First-principles data

DFT (PBEsol) predicts that gamma-MoC (P-6m2) has a lattice constant a of 2.891 Å, a lattice constant c of 2.806 Å, a density of 8.825 g/cm³, a mean distance to the nearest neighbour of 2.181 Å, a shortest distance from C to its first shell of neighbours of 2.181 Å and a longest distance from C to its first shell of neighbours of 2.181 Å. When MoC (P-6m2) is measured, a = 2.9, c = 2.82 Å (γ, WC type, phase in sintered diamond-Mo composite, X-ray diffraction) and the density is 8.774 g/cm³ (WC type, 298 K, theoretical, from lattice constants).
DFT (PBEsol) predicts that rock-salt sodium fluoride (Fm-3m) (+2% uniaxial strain along [111]) has a lattice constant a of 4.661 Å, a density of 2.755 g/cm³, a mean distance to the nearest neighbour of 2.331 Å, a shortest distance from Na to its first shell of neighbours of 2.331 Å, a longest distance from Na to its first shell of neighbours of 2.331 Å and a mean transverse strain of -0.513 %. Measurements on unstrained NaF (cubic, Fm-3m) find a = 4.62 Å. Measurements on unstrained NaF (villiaumite, Fm-3m) find a density of 2.78 g/cm³.